compound & space group & case & functional & remark & result \\
\hline
ruthenium iridium oxide (Ru$_3$IrO$_8$) & Immm & Al at infinite dilution & DFT-r2SCAN & it replaces Ru & dissolution energy at saturation 0.61 eV; volume change of the host lattice -4.3 Å³ per solute atom \\
sinoite (Si$_2$ON$_2$) & - & C$_{\mathrm{O}}$, in the growth limit that most favours this defect & r2SCAN with HSE06 band edges & - & formation energy (E$_F$ = E$_g$/2) 3.83 eV \\